[LAK on r²SCAN geometries] amorphous InGaZnO4 of low density (4.75 g/cm³), Zn atom (bonded to 4 O; 3.24 Å from the defect) at an O vacancy holding two H (charge 0; as two H on metals; the missing O was bonded to 2 In, 1 Ga and 1 Zn; nearest metals In at 2.0 Å, Ga at 2.3 Å, In at 2.5 Å, Zn at 2.5 Å and Zn at 3.4 Å) (remark: such values missed their lab check; a learned potential made the glass): nuclear quadrupole coupling constant C_Q of ⁶⁷Zn = -18.9 MHz
[ωB97X-D3(BJ)] gaseous Ru(OSiH2OSiH2CH2CH3)Cp(CO)2: electric dipole moment = 5.38 D
[r²SCAN+rVV10] hydroxylated m-HfO2(-111) (2.3 terminal and 2.3 bridging OH nm⁻²) after exchange of 4.6 OH nm⁻² for F, 1.31 nm² cell: total number of ruptured back bonds in the cell = 0.0
[RPBE on rescaled r²SCAN geometries] titanium diboride (TiB2) in P6/mmm, hexagonal, one O atom captured by the B monovacancy, O next to 1 B, including the vacancy's formation, O taken from H2O with release of H2, removed B referred to the pure element (remark: not checked against measurements): E_sol (no ZPE) = 5.09 eV, solution energy with zero-point vibrational energy (ZPVE) evaluated at the r2SCAN level = 4.89 eV
[PBE0-D3(BJ)/SMD//B3LYP-D4] the aqueous oxidation of the Ge-Si bond of Ge(SiH3)(OH)2-SiH3 (a cluster model of SiGe) by ClO⁻, 3 further explicit waters, etchant at 1 mol/L, an alternative to the lowest path found, one-step oxidation (remark: this method missed its lab check; ωB97M-V's barriers for Ge and SiGe are far above those from measured etch rates): activation free energy at 25 °C (largest rise from the reactants or any earlier minimum) = 43.2 kJ/mol
[r²SCAN on HSE06 geometries] sapphire (aluminum(III) oxide), P_{O} defect, charge 0, spin 1/2, about C2 symmetry, nucleus: O with 4 Al at 1.85 to 1.95 Å, 2.95 Å from the atom with the most spin, mean of 2 alike: CQ(¹⁷O) = -2.41 MHz, spin density integrated over the atom's Voronoi cell = 0.016 electrons
[transition-state theory on r²SCAN+rVV10] amorphous SiO2 with one OH group to six Si (modelled as Si36O75H6), one triplet O2 molecule, at one cell's bottleneck, in a ring of 7 Si and 7 O atoms, centred 2.12 Å from the nearest atom of the undisturbed glass, closest contact O to H 2.20 Å (remark: not checked against measurements; the glass is a bond-switching model; the search can miss sites where the gas takes an electron or reacts; uncertain by an order of magnitude or more; a real film may be far more permeable): log10 of that cell's dilute-gas permeability in mol/(m s Pa) at 25 °C = -32.7, log10 of that cell's dilute-gas permeability in mol/(m s Pa) at 200 °C = -26.3, log10 of that cell's dilute-gas permeability in mol/(m s Pa) at 400 °C = -23.0
[ωB97X-D3(BJ)] gaseous BH2(AsH3)⁻, singlet, rearranged, anion of: (arsine)dihydridoboron: Hirshfeld charge q(B) = -0.23 e